compound, symmetry, case, method, result
Ca4PtAu, P4/mmm, "(101) surface, 4.0 Å film", DFT-HSE06, electronic density of states near the Fermi level (within about 0.2 eV) 0.631 states/eV per atom
intermetallic Mn2Fe3Co2, -, "(110)-oriented film, film thickness ~11 Å, plane indexed on the ordered lattice, Ni replacing the outermost Co atoms", DFT-r2SCAN, electronic density of states near the Fermi level (within about 0.2 eV) 0.555 states/eV per atom; spin polarization near the Fermi level -44.50 %; maximum spin magnetic moment on a single atom 3.854 Bohr magnetons
intermetallic Sr3Ni3Ga4(11-20) surface, No. 160, 20.5 Å thick layer, r2SCAN+rVV10, electronic density of states near the Fermi level (within about 0.2 eV) 0.519 states/eV per atom
HfS2SnTe2, No. 10, "free-standing 2D crystal, 1-layer", SOGGA, electronic density of states near the Fermi level (within about 0.2 eV) 0.144 states/eV per atom